DFT results

ωB97M-V/SMD//B3LYP-D4 predicts that the second transition state in the aqueous cleavage of the Si-O bond of Si(OH)3-OSi(CH3)3 (a cluster model of a silylated oxide or low-k film) by H3PO4 (3 further explicit waters, etchant at 1 mol/L, associative path; at this point: H transfer) has a Si-O Wiberg bond order (bond to the leaving group) of 0.71, an intrinsic atomic orbital charge on the central Si of 1.88 e and an intrinsic atomic orbital charge on the leaving O of -1.01 e.

ωB97M-V/SMD//B3LYP-D4 predicts that the intermediate in the aqueous cleavage of the Si-O bond of Si(OSiH3)2(O⁻)-OSiH3 (a cluster model of SiO2 in an alkali) by water (3 further explicit waters, in pure water, associative path; at this point: adduct) has a Si-O Wiberg bond order (bond to the leaving group) of 0.52, an intrinsic atomic orbital charge on the central Si of 1.84 e and an intrinsic atomic orbital charge on the leaving O of -1.02 e.

ωB97M-V/SMD//B3LYP-D4 predicts that the third transition state in the aqueous cleavage of the Si-O bond of Si(OH)3-OGe(OH)3 (a cluster model of SiGe's oxide) by H2F3⁻ (3 further explicit waters, etchant at 1 mol/L, associative path; at this point: Si-O breaks and H transfer) has a Si-O Wiberg bond order (bond to the leaving group) of 0.22, an intrinsic atomic orbital charge on the central Si of 1.95 e and an intrinsic atomic orbital charge on the leaving O of -0.83 e.

ωB97M-V/SMD//B3LYP-D4 gives the second transition state in the aqueous cleavage of the Si-O bond of Si-OH at a corner of the cage Si4O6, whose other corners bear H (a cluster model of SiO2) by F⁻ (3 further explicit waters, etchant at 1 mol/L, associative path; at this point: Si-O breaks and H transfer) a Si-O Wiberg bond order (bond to the leaving group) of 0.07, an intrinsic atomic orbital charge on the central Si of 1.99 e and an intrinsic atomic orbital charge on the leaving O of -0.84 e.

ωB97M-V/SMD//B3LYP-D4 gives the first intermediate in the aqueous cleavage of the Si-O bond of Si(CH3)F2-OSiH3 (a cluster model of a low-k organosilicate) by HF with H3O⁺ (3 further explicit waters, etchant at 1 mol/L, its parts already together, associative path; at this point: adduct) a Si-O Wiberg bond order (bond to the leaving group) of 0.64, an intrinsic atomic orbital charge on the central Si of 1.90 e and an intrinsic atomic orbital charge on the leaving O of -0.98 e.